DFT results

Zn0.3125Cd0.6875Se/Zn0.1875Cd0.3125Mg0.5Se interface, pseudomorphic on Zn0.375Cd0.625Se(001) by HSE06 + spin-orbit coupling => conduction band offset of Zn0.1875Cd0.3125Mg0.5Se with respect to Zn0.3125Cd0.6875Se 0.529 eV, valence band offset of Zn0.3125Cd0.6875Se with respect to Zn0.1875Cd0.3125Mg0.5Se 0.411 eV, computed band gap of Zn0.3125Cd0.6875Se 1.57 eV, computed band gap of Zn0.1875Cd0.3125Mg0.5Se 2.51 eV
In0.75Al0.25As/In0.5625Al0.4375As0.5Sb0.5 interface, pseudomorphic on In0.875Al0.125As(001) by HSE06 + spin-orbit coupling => conduction band offset of In0.5625Al0.4375As0.5Sb0.5 with respect to In0.75Al0.25As 0.502 eV, valence band offset of In0.75Al0.25As with respect to In0.5625Al0.4375As0.5Sb0.5 -0.340 eV, computed band gap of In0.75Al0.25As 0.766 eV, computed band gap of In0.5625Al0.4375As0.5Sb0.5 0.928 eV
In0.5Ga0.5As/AlAs0.5Sb0.5 on InP(001) by HSE06 + spin-orbit coupling => conduction band offset of AlAs0.5Sb0.5 with respect to In0.5Ga0.5As 0.865 eV, valence band offset of In0.5Ga0.5As with respect to AlAs0.5Sb0.5 0.0495 eV, computed band gap of In0.5Ga0.5As 0.652 eV, computed band gap of AlAs0.5Sb0.5 1.57 eV
Si0.4375Ge0.5625/Si0.8125Ge0.1875 interface, pseudomorphic on Si0.75Ge0.25(001) by HSE06 + spin-orbit coupling => conduction band offset of Si0.8125Ge0.1875 with respect to Si0.4375Ge0.5625 -0.210 eV, valence band offset of Si0.4375Ge0.5625 with respect to Si0.8125Ge0.1875 0.363 eV, computed band gap of Si0.4375Ge0.5625 0.854 eV, computed band gap of Si0.8125Ge0.1875 1.01 eV
In0.4375Ga0.5625As/In0.375Al0.625As0.5Sb0.5 interface, pseudomorphic on In0.5Al0.5As(001) by HSE06 + spin-orbit coupling => conduction band offset of In0.375Al0.625As0.5Sb0.5 with respect to In0.4375Ga0.5625As 0.926 eV, valence band offset of In0.4375Ga0.5625As with respect to In0.375Al0.625As0.5Sb0.5 -0.308 eV, computed band gap of In0.4375Ga0.5625As 0.645 eV, computed band gap of In0.375Al0.625As0.5Sb0.5 1.26 eV
In0.25Ga0.75As0.3125P0.6875/In0.25Al0.6875Ga0.0625P interface, pseudomorphic on GaAs(001) by HSE06 + spin-orbit coupling => conduction band offset of In0.25Al0.6875Ga0.0625P with respect to In0.25Ga0.75As0.3125P0.6875 -0.178 eV, valence band offset of In0.25Ga0.75As0.3125P0.6875 with respect to In0.25Al0.6875Ga0.0625P 0.510 eV, computed band gap of In0.25Ga0.75As0.3125P0.6875 1.71 eV, computed band gap of In0.25Al0.6875Ga0.0625P 2.04 eV
In0.875Al0.0625Ga0.0625As/In0.125Al0.875Sb interface, pseudomorphic on In0.125Al0.875Sb(110) by HSE06 + spin-orbit coupling (remark: a layer has next to no gap) => conduction band offset of In0.125Al0.875Sb with respect to In0.875Al0.0625Ga0.0625As 1.61 eV, valence band offset of In0.875Al0.0625Ga0.0625As with respect to In0.125Al0.875Sb -0.160 eV, computed band gap of In0.875Al0.0625Ga0.0625As 0.0407 eV, computed band gap of In0.125Al0.875Sb 1.49 eV
β-Al0.5Ga1.5O3/β-Al1.5In0.5O3 interface, pseudomorphic on β-Al0.5Ga1.5O3(−201) by a dielectric-dependent hybrid + spin-orbit coupling => conduction band offset of β-Al1.5In0.5O3 with respect to β-Al0.5Ga1.5O3 0.575 eV, computed band gap of β-Al0.5Ga1.5O3 5.55 eV, computed band gap of β-Al1.5In0.5O3 6.10 eV
β-In0.25Ga1.75O3/β-Al0.5In0.25Ga1.25O3 interface, pseudomorphic on β-Al0.5In0.25Ga1.25O3(001) by a dielectric-dependent hybrid + spin-orbit coupling => conduction band offset of β-Al0.5In0.25Ga1.25O3 with respect to β-In0.25Ga1.75O3 0.329 eV, computed band gap of β-In0.25Ga1.75O3 4.83 eV, computed band gap of β-Al0.5In0.25Ga1.25O3 5.11 eV
InAs/In0.5Al0.5As on InAs(001) by HSE06 + spin-orbit coupling => conduction band offset of In0.5Al0.5As with respect to InAs 0.621 eV, valence band offset of InAs with respect to In0.5Al0.5As 0.107 eV, computed band gap of InAs 0.300 eV, computed band gap of In0.5Al0.5As 1.03 eV
Ge/Al0.1875Ga0.8125As on GaAs(110) by HSE06 + spin-orbit coupling (remark: this method failed a lab check: barrier for electrons) => conduction band offset of Al0.1875Ga0.8125As with respect to Ge 0.100 eV
GaAs0.0625Sb0.9375/Al0.625Ga0.375As0.4375Sb0.5625 on In0.75Al0.25As(001) by HSE06 + spin-orbit coupling => conduction band offset of Al0.625Ga0.375As0.4375Sb0.5625 with respect to GaAs0.0625Sb0.9375 0.210 eV, valence band offset of GaAs0.0625Sb0.9375 with respect to Al0.625Ga0.375As0.4375Sb0.5625 0.553 eV, computed band gap of GaAs0.0625Sb0.9375 0.635 eV, computed band gap of Al0.625Ga0.375As0.4375Sb0.5625 1.40 eV
In0.9375Al0.0625As/In0.25Al0.75Sb on In0.25Al0.75Sb(001) by HSE06 + spin-orbit coupling => conduction band offset of In0.25Al0.75Sb with respect to In0.9375Al0.0625As 1.46 eV, valence band offset of In0.9375Al0.0625As with respect to In0.25Al0.75Sb -0.138 eV, computed band gap of In0.9375Al0.0625As 0.100 eV, computed band gap of In0.25Al0.75Sb 1.42 eV
In0.1875Ga0.8125Sb/Al0.8125Ga0.1875Sb interface, pseudomorphic on GaSb(001) by HSE06 + spin-orbit coupling => conduction band offset of Al0.8125Ga0.1875Sb with respect to In0.1875Ga0.8125Sb 0.521 eV, valence band offset of In0.1875Ga0.8125Sb with respect to Al0.8125Ga0.1875Sb 0.425 eV, computed band gap of In0.1875Ga0.8125Sb 0.425 eV, computed band gap of Al0.8125Ga0.1875Sb 1.37 eV
Al0.8125Ga0.1875N/GaN interface, pseudomorphic on Al0.5Ga0.5N(10−10) by HSE06 + spin-orbit coupling => conduction band offset of GaN with respect to Al0.8125Ga0.1875N -0.879 eV, computed band gap of Al0.8125Ga0.1875N 4.94 eV, computed band gap of GaN 3.38 eV
GaAs0.5625Sb0.4375/Al0.75Ga0.25As interface, pseudomorphic on AlAs0.75Sb0.25(001) by HSE06 + spin-orbit coupling => conduction band offset of Al0.75Ga0.25As with respect to GaAs0.5625Sb0.4375 0.189 eV, valence band offset of GaAs0.5625Sb0.4375 with respect to Al0.75Ga0.25As 0.778 eV, computed band gap of GaAs0.5625Sb0.4375 0.796 eV, computed band gap of Al0.75Ga0.25As 1.76 eV
Si0.59375Ge0.28125Sn0.125/Si interface, pseudomorphic on Si0.875Ge0.125(001) by HSE06 + spin-orbit coupling => conduction band offset of Si with respect to Si0.59375Ge0.28125Sn0.125 -0.144 eV, valence band offset of Si0.59375Ge0.28125Sn0.125 with respect to Si 0.656 eV, computed band gap of Si0.59375Ge0.28125Sn0.125 0.535 eV, computed band gap of Si 1.05 eV
Zn0.5625Cd0.4375Se/Zn0.3125Mg0.6875S0.3125Se0.6875 on Zn0.75Cd0.25Se(001) by HSE06 + spin-orbit coupling => conduction band offset of Zn0.3125Mg0.6875S0.3125Se0.6875 with respect to Zn0.5625Cd0.4375Se 0.728 eV, valence band offset of Zn0.5625Cd0.4375Se with respect to Zn0.3125Mg0.6875S0.3125Se0.6875 0.722 eV, computed band gap of Zn0.5625Cd0.4375Se 1.79 eV, computed band gap of Zn0.3125Mg0.6875S0.3125Se0.6875 3.24 eV
Zn0.25Cd0.75Se/Zn0.25Mg0.75Se0.75Te0.25 on InP(001) by HSE06 + spin-orbit coupling => conduction band offset of Zn0.25Mg0.75Se0.75Te0.25 with respect to Zn0.25Cd0.75Se 0.991 eV, valence band offset of Zn0.25Cd0.75Se with respect to Zn0.25Mg0.75Se0.75Te0.25 0.112 eV, computed band gap of Zn0.25Cd0.75Se 1.51 eV, computed band gap of Zn0.25Mg0.75Se0.75Te0.25 2.61 eV
KTaO3/BiAl0.5Sc0.5O3 interface, pseudomorphic on GdScO3(001) by a dielectric-dependent hybrid + spin-orbit coupling (remark: this method failed a lab check: barrier for electrons) => conduction band offset of BiAl0.5Sc0.5O3 with respect to KTaO3 0.120 eV
GaP0.9375Sb0.0625/Al0.4375Ga0.5625P interface, pseudomorphic on AlAs0.0625P0.9375(001) by HSE06 + spin-orbit coupling => conduction band offset of Al0.4375Ga0.5625P with respect to GaP0.9375Sb0.0625 -0.261 eV, valence band offset of GaP0.9375Sb0.0625 with respect to Al0.4375Ga0.5625P 0.466 eV, computed band gap of GaP0.9375Sb0.0625 1.97 eV, computed band gap of Al0.4375Ga0.5625P 2.18 eV
In0.125Ga0.875Sb/In0.1875Al0.4375Ga0.375Sb interface, pseudomorphic on GaSb(001) by HSE06 + spin-orbit coupling => conduction band offset of In0.1875Al0.4375Ga0.375Sb with respect to In0.125Ga0.875Sb 0.435 eV, valence band offset of In0.125Ga0.875Sb with respect to In0.1875Al0.4375Ga0.375Sb 0.171 eV, computed band gap of In0.125Ga0.875Sb 0.453 eV, computed band gap of In0.1875Al0.4375Ga0.375Sb 1.06 eV
Al0.1875Ga0.8125N/Al0.8125Ga0.1875N interface, pseudomorphic on Al0.1875Ga0.8125N(10−10) by HSE06 + spin-orbit coupling => conduction band offset of Al0.8125Ga0.1875N with respect to Al0.1875Ga0.8125N 0.667 eV, computed band gap of Al0.1875Ga0.8125N 3.62 eV, computed band gap of Al0.8125Ga0.1875N 4.70 eV
InAs/Al0.75Ga0.25Sb on GaSb(001) by HSE06 + spin-orbit coupling => conduction band offset of Al0.75Ga0.25Sb with respect to InAs 1.39 eV, valence band offset of InAs with respect to Al0.75Ga0.25Sb -0.300 eV, computed band gap of InAs 0.263 eV, computed band gap of Al0.75Ga0.25Sb 1.35 eV